Simulation summary

* CuPd₂Li (P4/mmm): r2SCAN enthalpy of formation -0.30 eV/atom
* ZnTeO₄ (P2/c): HSE06 enthalpy of formation -1.12 eV/atom
* beta-TeO₃: r²SCAN+rVV10 enthalpy of formation -1.01 eV/atom [experiment: formation enthalpy = -352 kJ/mol]
* HfSe3 (P21/m): r²SCAN+rVV10 enthalpy of formation -1.17 eV/atom
* Ag₂CaCl₄ (Cmmm): r²SCAN+rVV10 enthalpy of formation -1.56 eV/atom
* Li2HgOBr2 (Cmc21): r²SCAN+rVV10 enthalpy of formation -1.34 eV/atom
* LiNbSi₂O₇·3H₂O (P1): r2SCAN enthalpy of formation -2.04 eV/atom
* ordered Rb₀.₅K₀.₅GeI₃ (P1): r2SCAN enthalpy of formation -0.88 eV/atom
* rhombohedral perovskite TiBaO₃: LDA enthalpy of formation -3.51 eV/atom [experiment: TiBaO3 (P4mm): formation enthalpy = -1659.8 kJ/mol (298 K)]
* Th₆SiP₇ (R3): r2SCAN enthalpy of formation -1.46 eV/atom
* MoO₃·H₂O (P2₁): r²SCAN+rVV10 enthalpy of formation -1.66 eV/atom [experiment: H2MoO4 (P-1): formation enthalpy = -1046 kJ/mol (white form)]
* AlNiSi₂ (P3m1): r2SCAN enthalpy of formation -0.37 eV/atom
* HgCs₂P₄O₁₂ (I-4): r²SCAN+rVV10 enthalpy of formation -2.19 eV/atom
* ScSr₃SbSe₃ (P4/mmm): r²SCAN+rVV10 enthalpy of formation -1.98 eV/atom
* ZnBeBr4 (I-4): r2SCAN enthalpy of formation -1.10 eV/atom
* AuTlSe (P4/nmm): r²SCAN+rVV10 enthalpy of formation -0.10 eV/atom
* Zn₂CuIr₅B₂ (P4/mbm): r2SCAN enthalpy of formation -0.18 eV/atom
* LuTlTe₂ (R-3m): r²SCAN+rVV10 enthalpy of formation -1.15 eV/atom
* Ta₃CsTe₃ (P2₁/m): r²SCAN+rVV10 enthalpy of formation -0.56 eV/atom
* BaPd2Al2 (I4/mmm): r2SCAN enthalpy of formation -0.69 eV/atom
* Cu₅Cs₂Se₄ (Cmcm): r²SCAN+rVV10 enthalpy of formation -0.59 eV/atom
* CaInTe2 (I41/amd): r²SCAN+rVV10 enthalpy of formation -1.10 eV/atom
* Ga₂SrGe₂ (I4/mmm): r²SCAN+rVV10 enthalpy of formation -0.32 eV/atom
* LiFeS2 (I-42d): r²SCAN+rVV10 enthalpy of formation -0.93 eV/atom